Computed values

Crystal  Symmetry  System  measured  Functional  Remark  Result
NaLuO2  I41/amd  (0 0 1) face, slab thickness = 10.1 Å  -  PBE0@PBE  -  calculated minimum direct band gap 5.176 eV
IrPt2Cu3  P3m1  -  -  PBE  -  density of states within about 0.4 eV of the Fermi energy 0.802 states/eV per atom; spin polarization near the Fermi level -2.99 %
zinc-blende CuCl  F-43m  (110) surface, 11.2 Å film  -  LDA  doubtful: it includes the strain energy of another functional's geometry  surface energy σ 0.10 J m-2
HfPtS2Se2  Pm  sheet, 2 layers  -  PBE+D3(BJ)  doubtful: the gap is so narrow that the bands may be inverted  CBM effective mass 0.51 m0
cotunnite (PbCl2)  Pnma  -  band gap = 4.86 eV (orthorhombic, 5 K, from n=1 and n=2 excitons, assumed hydrogenic, exciton series)  HSE06@PBE  -  calculated maximum bandgap in the neighbourhood of the Fermi energy 4.768 eV; calculated E_LUMO − E_HOMO 4.768 eV
Fe6Co5Ni  Cmmm  -  -  r²SCAN+rVV10  -  density of states within about 0.4 eV of the Fermi energy 0.619 states/eV per atom; spin polarization near the Fermi level -56.72 %; highest spin moment of any atom 3.097 μB
CaCd2P2  P-3m1  carbon substitutional on phosphorus (CP), 1-in-12 replacement  -  LDA  -  substitution energy E_sub 3.98 eV
SbGaSe2Te  Cm  ultrathin sheet, thickness 1 layer  -  PBE+D3(BJ)  -  average distance from each atom to its closest neighbor 2.547 angstrom; z_max − z_min of the atomic positions 7.819 angstrom; cell length a 4.063 angstrom; lattice constant b 6.624 angstrom
Ga8Al2As3PSb6  P1  -  -  PET-MAD-S 1.6+D3(BJ) (machine-learned potential)  -  heat of formation -0.30 eV atom⁻¹
Hf4AgIn  C2/m  (1 0 0) face, slab thickness = 17.5 Å  -  PBE  -  density of states within about 0.2 eV of the Fermi energy 1.109 states/eV per atom
CdSn3O4  Amm2  -  -  MACE-MPA-0 (machine-learned potential)  doubtful: it includes the strain energy of another functional's geometry  heat of formation -1.28 eV atom⁻¹
Be8Cu2MgCd  P-4m2  gold substitutional on copper (AuCu), 1-in-8 replacement  -  r2SCAN  -  density of states within about 0.4 eV of the Fermi energy 0.168 states/eV per atom